{"compound": "Nb2VS9", "space_group": "P21/m", "method": "r2SCAN+D4", "remark": "the magnetic order is undecided", "maximum atomic magnetic moment μ_max [Bohr magnetons]": 1.17, "magnetisation μ0M [T]": 0.05, "ferromagnetic stabilization energy relative to the lowest competing magnetic order [meV per magnetic atom]": 0.0}
{"compound": "RuIrSn6", "space_group": "C2/m, #12", "method": "r2SCAN", "enthalpy of formation [eV per atom]": -0.1}
{"compound": "Pd13Te2", "space_group": "P-1, #2", "method": "r2SCAN", "compression modulus [GPa]": 159}
{"compound": "iron(II) oxide", "space_group": "P4_2/mmc, #131", "method": "r2SCAN+U", "total magnetic moment per atom [μB per atom]": 0.0}
{"compound": "TiNbSe3", "space_group": "P6_322, #182", "method": "vdW-DF3-opt2", "maximum atomic magnetic moment μ_max [Bohr magnetons]": 0.10, "magnetisation μ0M [T]": 0.01, "abs(P(EF)) [%]": 50}
{"compound": "CuOsO3", "space_group": "R-3c, #167", "method": "r2SCAN+U", "enthalpy of formation [eV per atom]": -1.0}
{"compound": "BeGeW2Te6", "space_group": "Cm, #8", "method": "r2SCAN+rVV10", "total magnetic moment per atom [μB per atom]": 0.1}
{"compound": "MgMn3O4", "space_group": "P-43m, #215", "method": "HSE06", "enthalpy of formation [eV per atom]": -2.1}
{"compound": "WMn3Al4Si4", "space_group": "C2", "method": "r2SCAN", "total magnetic moment per atom [μB per atom]": 0.1}
{"compound": "Cr3Ge", "space_group": "P4/mmm, #123", "system": "(1 1 1) slab", "method": "r2SCAN", "γ_surf [J/m2]": 1.4}
{"compound": "W3Se5S5", "space_group": "P2_1, #4", "system": "(0 0 1) slab", "method": "r2SCAN+rVV10", "γ_surf [J/m2]": 0.1}
{"compound": "LaCu3O2(CO3)", "space_group": "P3m1, #156", "method": "r2SCAN+rVV10", "atomic volume [Å³ per atom]": 15}
{"compound": "FeCoIr2", "space_group": "I-4m2", "method": "r2SCAN", "theoretical band gap [eV]": 0.0}
{"compound": "Cu3RuO4", "space_group": "P-1", "method": "r2SCAN", "enthalpy of formation [eV per atom]": -0.8}
{"compound": "La6In2BCl", "space_group": "Fm-3m, #225", "method": "HSEsol", "total magnetic moment per atom [μB per atom]": 0.0}
{"compound": "Ra3SrV2W2O12", "space_group": "R-3, #148", "method": "r2SCANh", "enthalpy of formation [eV per atom]": -2.8}
{"compound": "SrY2Te4", "space_group": "C2/m", "method": "r2SCAN+rVV10", "total magnetic moment per atom [μB per atom]": 0.0}
{"compound": "calcium zirconium selenide", "space_group": "P2_1/m, #11", "method": "r2SCAN", "atomic volume [Å³ per atom]": 28}
{"compound": "Cu2Se3", "space_group": "Cmc2_1, #36", "method": "HSE06+D3", "total magnetic moment per atom [μB per atom]": 0.0}
{"compound": "SmMn2InSi2O10", "space_group": "C2, #5", "system": "(1 0 0) slab", "method": "r2SCAN", "remark": "4f levels left out", "ionisation energy [eV]": 5.9}
{"compound": "chalcopyrite zinc tin nitride", "method": "r2SCAN+rVV10", "atomic volume [Å³ per atom]": 13}
{"compound": "FeSi3", "space_group": "Pmmm, #47", "method": "r2SCAN", "density [g cm⁻³]": 4.37, "formation energy with respect to competing phases [meV/atom]": 100, "cohesive energy (E_coh) [eV per atom]": 4.78, "DOS at EF [per eV per atom]": 0.27}
{"compound": "Cs3Eu2Cl9", "space_group": "P-3m1, #164", "method": "r2SCAN+rVV10", "enthalpy of formation [eV per atom]": -2.4}
{"compound": "Bi2CoTe5", "space_group": "P-3, #147", "method": "r2SCAN+rVV10", "enthalpy of formation [eV per atom]": -0.2}
{"compound": "NaCuSn2F10·2H2O", "space_group": "P1, #1", "system": "(1 0 0) slab", "method": "r2SCAN", "γ_surf [J/m2]": 0.2}
{"compound": "YHfGe2N5", "space_group": "Pnma, #62", "method": "r2SCAN", "total magnetic moment per atom [μB per atom]": 0.0}
{"compound": "La3YSc3AlO12", "space_group": "P1, #1", "method": "HSE06", "theoretical smallest valence-to-conduction band separation at the same k-point [eV]": 6.01}
{"compound": "Mg6Ni3Fe2O12", "space_group": "C2/m, #12", "system": "start: HSE06", "method": "DFT (HSE06)", "Eg (HSE06 starting point for G₀W₀) [eV]": 3.17}
{"compound": "Cr4Co11H15", "space_group": "I4/m, #87", "method": "r2SCAN", "maximum atomic magnetic moment μ_max [Bohr magnetons]": 2.15, "magnetisation μ0M [T]": 0.00, "abs(P(EF)) [%]": 0.00, "ferromagnetic stabilization energy relative to the lowest competing magnetic order [meV per magnetic atom]": -36}
{"compound": "NiTi2Te5", "space_group": "P6_3/mmc, #194", "method": "r2SCAN+rVV10", "atomic volume [Å³ per atom]": 25}
{"compound": "Sn2Sb2O5", "space_group": "Cmc2_1, #36", "method": "r2SCAN+rVV10", "enthalpy of formation [eV per atom]": -1.5}
{"compound": "Ti2Co2NiCuInSn", "space_group": "Pmm2, #25", "method": "PBEsol", "theoretical band gap [eV]": 0.0}